Calculated properties

r2SCAN+DMFT at 600 K with a fixed double counting run on Hf3V8Mn (P-4m2, No. 115), double counting: fixed, bands: r2scan, kelvin: 600 finished: magnetic-ion share of the DMFT DOS at the gap edge where that share is smaller (0 if gapless or if a wide band sets the gap) = 0.00 %
PBEsol+DMFT at 600 K run on Ba2RuNbO6 (I41/amd, No. 141), double counting: following, bands: pbesol, kelvin: 600 finished: magnetic-ion share of the DMFT DOS at the gap edge where that share is smaller (0 if gapless or if a wide band sets the gap) = 0.00 %
PBEsol+DMFT at 600 K with a fixed double counting run on NbAs (niobium monoarsenide) (I41md, No. 109) finished: magnetic-ion share of the DMFT DOS at the gap edge where that share is smaller (0 if gapless or if a wide band sets the gap) = 0.00 %
PBEsol+DMFT at 600 K with a fixed double counting run on Zr2Mn3Bi (P63/mmc, No. 194), double counting: fixed, bands: pbesol, kelvin: 600 finished: magnetic-ion share of the DMFT DOS at the gap edge where that share is smaller (0 if gapless or if a wide band sets the gap) = 0.00 %